Calculated properties

crystal; symmetry; system; functional; remark; result
B1 MgO; -; defect pair of a gallium-on-magnesium substitution and a missing magnesium atom (Ga_Mg–V_Mg), charge +2, spin 3/2, about C2v symmetry, nucleus: Ga with 6 O at 1.97 to 2.10 Å, part of the defect, 3.58 Å from the atom with the most spin; DFT-HSE06; -; "quadrupole coupling eQVzz/h of ⁶⁹Ga -6.13 MHz; field-gradient asymmetry η 0.47; net spin on the atom (in its Voronoi cell) -0.001 electrons"
indium gallium zinc oxide InGaZnO4; P2/m; defect pair of a tin-on-gallium substitution and a missing indium atom (Sn_Ga–V_In), ordered-cation cell, In site, coordination number 6 (O), d_avg = 2.19 Å, M = 1 μB (q = -1), M = 0 μB (q = -2); HISS + one-dimensional multiphonon theory with HSE06 coupling; "the same atoms are lower as another defect; from an extrapolated curve; near or past the s-wave limit, so it only shows fast capture; such values missed their lab check badly, and real capture can be far faster"; direct multiphonon capture cross-section at 300 K (hole capture at charge -2) 4.1e-14 cm²
bare rutile TiO2(110); -; ordered monolayer of the alcohol C4H10O (R-OH → RO* + H*, R = butyl, H* on a surface anion), 3.49 molecules/nm², 2 per cell; BEEF-vdW on rev-vdW-DF2 geometries; "not checked against measurements; sensitive to the slab's thickness; protons moved, so the layer isn't quite the equation's product"; reaction energy per molecule (from the uncoated surface and the gas, negative if favourable) -1.09 eV
orthorhombic Sb2Se3; Pnma; boron-on-selenium substitution (B_Se), Wyckoff position 4c, 5-fold coordinated by Sb, mean distance 3.00 Å, elemental reservoirs; DFT-HSE06; not checked against measurements; "formation energy with Fermi level in mid gap 1.74 eV; most stable charge with Fermi level in mid gap 3 e; formation energy with Fermi level at valence band top (charge +3) -0.42 eV; formation energy with Fermi level at valence band top (charge +1) 1.54 eV; formation energy with Fermi level at valence band top (charge -3) 5.84 eV"
amorphous ternary oxide containing indium and zinc in a mole ratio of 1 to 2; -; "In atom (neighbours O at 2.12, 2.14, 2.15, 2.30 and 2.34 Å; nearest metal Zn at 3.18 Å), no defects, quench #7"; DFT-r2SCAN; "not checked against measurements; a learned potential made the glass"; initial-state In 1s binding-energy shift (relative to its element's mean in the defect-free film) 0.53 eV
Ti2CN; I41/amd; zirconium diffusion by exchange with a vacancy, ordered alloy, substitutional on the Ti site, paired with a Ti vacancy; PBEsol on r²SCAN geometries; not checked against measurements; solute-vacancy binding energy (positive if they attract) 0.14 eV
Ti5Si3; P63/mcm; interstitial Ir; DFT-r2SCAN; -; "magnetic moment of Ir 0 μB; relaxation volume 17.7 Å³; shortest Ir-Ti distance 2.27 Å; shortest Ir-Si distance 2.90 Å"
amorphous SiO2 with 4.1 OH per nm²; -; "band of the antisymmetric Si-Cl stretch of Cl bonded to Si (the lower in wavenumber of 2 such; one mode per cell) at the reacting site after the step O-H* + SiCl4 → O-SiCl3* + HCl, 1.5 nm² cell"; rev-vdW-DF2; "such values missed their lab check in r2SCAN+rVV10; one small patch, and a learned potential made the glass; the product may have lower forms"; harmonic wavenumber 574 cm-1
hydroxylated α-Al2O3(0001) surface with 15.3 bridging OH groups per nm²; -; "C atom (in C4H10AlO3; bonded to 2 H, O and C) of the adsorbed product of the step O-AlEt2* + O3 → O-AlEt(CH2CH2-OOOH)* (earlier: AlEt3 monomer binds at O-H and loses Et as C2H6), 0.73 nm⁻² coverage"; HSE06 ΔSCF on r²SCAN+rVV10 geometries; "not checked against measurements; the product may have lower forms"; core-level C 1s binding-energy shift (relative to C bonded to 3 H and C in gaseous AlEt3) 0.13 eV
RuTi intermetallic; Pm-3m; yttrium diffusion by exchange with a vacancy, starting from Y_Ru + V_Ru, lowest-energy pair with Y moved to the Ti site; DFT-r2SCAN; a structure wasn't relaxed in its final electronic state; "Bader charge of Y (in the lowest state) 1.41 e; magnetic moment of Y (in the lowest state) 0.07 μB; relaxation volume (in the lowest state) 9.7 Å³; shortest Y-Ru distance (in the lowest state) 2.71 Å; shortest Y-Ti distance (in the lowest state) 2.94 Å"
surface-fluorinated monoclinic HfO2(001) bearing 7.6 bridging fluorine atoms per square nanometer; -; "surface Hf atom (bonded to 4 O and 2 F, and to Cl of the adsorbate; 1.1 Å below the adsorbate-free surface's top heavy atom) beside reacted SiCl4 (split into Cl3Si (on Hf and O) and Cl (on Hf)), 0.95 nm⁻² coverage"; HSE06 ΔSCF on r²SCAN+rVV10 geometries; "its lab check passed, but had no case like this; one of several forms of this termination; the surface is metastable, as it has a lower form; its calibration, in a metal, may not carry over; other products may be lower; less sure for a transition metal in a compound"; core-level Hf 4f7/2 binding energy (from the vacuum level of the adsorbate-free surface, calibrated to one measured line) 22.70 eV
amorphous ternary oxide containing indium and gallium in a mole ratio of 1 to 1; -; "Ga atom (bonded to 5 O; to 4 O without the defect; 3.93 Å from the defect) at an O vacancy holding one H (charge -1; as H on metal; the missing O was bonded to 1 In and 2 Ga; nearest metals Ga at 2.0 Å, Ga at 2.2 Å, In at 2.3 Å, In at 2.8 Å and In at 3.5 Å)"; DFT-r2SCAN; "not checked against measurements; a learned potential made the glass; metals trap two of the electrons, and in HSE06 such forms are almost never as stable as charge +1; includes a lasting rearrangement of the glass; without the cell's charged background, about 0.2 eV higher per unit of positive charge; with the core hole its sign may differ"; "initial-state Ga 1s binding-energy shift (relative to its element's mean in the defect-free film) 0.35 eV; initial-state Ga 1s binding-energy shift (relative to the same atom without the defect) 0.22 eV"